DFT results

In₂Al₃N₅ (No. 160), (0001) in-plane biaxial strain of +2% by DD-RSH-CAM -> computed band gap 2.5 eV
Ag₅Y (No. 123) by r²SCAN -> resistivity times mean free path, ρλ (along c) 10.32 10⁻¹⁶ Ω m²